{"formula": "In-Zn-O in the amorphous phase (In:Zn at. ratio 1:3)", "case": "In atom (bonded to 5 O at 2.10 to 2.24 Å), quenched structure 6, no defects", "xc": "LAK on r2SCAN geometries", "remark": "such values missed their lab check, which had only other elements; a learned potential made the glass", "quadrupole coupling constant C_Q of ¹¹⁵In [MHz]": 91}
{"formula": "clean m-HfO2(001)", "case": "O atom (in C6H15O3Si; bonded to C and Si) of reacted Si(OEt)4 (split into C6H15O3Si (on Hf and O) and C2H5O (on Hf)), at a coverage of 0.95/nm²", "xc": "r2SCAN ΔSCF on r2SCAN+rVV10 geometries", "remark": "its lab check passed, but had no case like this; the surface is metastable, as it has a lower form; other products may be lower", "EB(O 1s) (adsorbate-free surface E_vac = 0, calibrated to one experimental line) [eV]": 538.64, "EB(O 1s) − EB(substrate O 1s) [eV]": 2.60, "O 1s initial-state shift vs. the substrate line [eV]": 1.21, "O 1s XPS shift due to final-state effects, measured from the substrate's own peak [eV]": 1.39}
{"formula": "aqueous cleavage of the Sn-O bond of Sn(OH)3-OIn(OH)2(H2O) (a cluster model of an oxide of In, Ga, Zn or Sn, such as IGZO or ITO) by HF with H3O⁺", "case": "route starting with metal binding of the new group, in 1 M pre-associated etchant with 3 extra explicit solvent waters", "xc": "PBE0-D3(BJ)/SMD//B3LYP-D4", "remark": "this method missed its lab check; includes the metal's uptake of water; the metal may hold too few waters; forms with a further bridge, which can be much lower, were left out", "ΔG of the first intermediate (bond unbroken, new non-aqua ligand on the metal) vs. separated reactants at 25 °C [kJ/mol]": -157.1, "relative Gibbs energy ΔG of INT2 (bond uncleaved, incoming non-water group bound to the metal, 25 °C, separated reactants as zero) [kJ/mol]": -110.6, "ΔG(separated reactants → Sn-O cleavage TS3) at 25 °C [kJ/mol]": -107.8, "G(product complex) − G(separated reactants) at 25 °C [kJ/mol]": -134.3}
{"formula": "atomic H coadsorbed with a pre-existing CO adlayer (11.2 nm⁻²) on Al-terminated RuAl(100)", "case": "surface cell area 1.07 nm²", "xc": "rev-vdW-DF2", "remark": "an adsorbed state may be short-lived", "sum of net atomic Bader charges over the adsorbate [e]": -0.37, "work function change upon adsorption, ΔΦ [eV]": -0.02, "harmonic ν_max of the adsorbate [cm-1]": 1669}
{"formula": "Zn2SnO4 (P4122) with Ti at 1.5×10²¹ cm⁻³ on 6.25% of Zn sites", "case": "ordered neutral dopants, site CN = 6 (O neighbors), undoped-host lattice (r2SCAN), site sym. 2, w/o SOC", "xc": "TASK on r2SCAN geometries", "remark": "not checked against measurements", "height of the Fermi level above the conduction band bottom for rigid-band doping of the pure crystal to the same free-electron density [eV]": 1.286, "D(EF) for rigid bands of the pure host at matched electron density [per eV per cm³]": 2.3e+21}
{"formula": "wurtzite AlN", "case": "Al-site Mn, charge -1, spin 5/2, about C3v symmetry, nucleus: N with 3 Al at 1.84 to 1.85 Å and 1 Mn at 2.08 Å, 2.08 Å from the atom with the most spin", "xc": "DD-PBE0 on HSE06 geometries", "¹⁴N isotropic hyperfine coupling constant [MHz]": 1.09, "¹⁴N dipolar HFCC A_dip (A∥ = A_iso + 2A_dip) [MHz]": 0.24, "CQ(¹⁴N) [MHz]": -0.07, "net spin within the atom's Voronoi cell [electrons]": 0.070}
{"formula": "gaseous GeBr3I", "case": "name: tribromoiodogermane", "xc": "binary-encounter-Bethe (BEB) theory on G0W0 levels//ωB97X-D3(BJ)", "remark": "this method missed its lab check", "maximum total electron ionization cross section σ_max [Å²]": 21.1}
{"formula": "SiH3N(CH3)2* → SiH2N(CH3)2* + H* step on Si-terminated t-MoSi2(112) at a (CH3)3CN precoverage of 2.4 nm⁻²", "case": "surface cell area 1.65 nm²", "xc": "harmonic transition-state theory on optB88-vdW//rev-vdW-DF2", "remark": "the same calculation in rev-vdW-DF2 missed its lab check on clean surfaces' barriers; may be too fast, as any rise to the separated fragments isn't counted", "log10(kf/s⁻¹) at 200 °C": -1.9, "log10(kf/s⁻¹) at 300 °C": 0.3, "log10(kf/s⁻¹) at 400 °C": 1.8, "common logarithm of the reaction probability per surface collision from the gas phase at 300 °C, layer blocking not included": -11.6}